| compound | symmetry | system | theory | result |
|---|---|---|---|---|
| Zn4S2SeTe | I-4 | As substituting for Se, 1 in 5 | HISS | calculated widest gap near the Fermi level 1.718 eV; calculated gap between filled and empty levels 1.001 eV; net spin moment of the cell 1 μB; largest spin moment on one atom 0.350 μB |
| Pt5S4Se3Te3 | P1 | neutral S_{Se} (site 3 of 3), 30 atoms per supercell | r2SCAN+D3(BJ)-ATM+SOC | density of states within about 0.4 eV of the Fermi level 0.231 states/eV per atom |
| TaWMo2Se8 | Cm | - | HSE06 | density of states within about 0.4 eV of the Fermi level 0.232 states/eV per atom |
| Ba2CaPt7Al2 | C2/m | Cd substituting for Al, 1 in 6 | PET-MAD-S 1.6 (machine-learned potential) | substitution energy 2.25 eV |
| Hf6PtTe2 | P31m | neutral Te vacancy, 27-atom cell, from the pure elements | PET-OMat-S (machine-learned potential) | formation energy 2.93 eV |
| NiPdCo2Te6 | R3 | neutral V_{Co} (next to 1 Pd and 6 Te), 30 atoms per supercell | GGA-PBEsol | density of states within about 0.4 eV of the Fermi level 0.658 states/eV per atom |
| Zn3MgSe3Te | P3m1 | Sb_{Te}, 1/4 substitution | r²SCAN | substitution energy 1.50 eV |
| Hf2S | P6_3/mmc | Co_{Hf}, 1/16 substitution | r²SCAN | density of states within about 0.4 eV of the Fermi level 0.309 states/eV per atom; spin polarisation near the Fermi level -0.74 %; net spin moment of the cell 2.143 μB; largest spin moment on one atom 1.908 μB |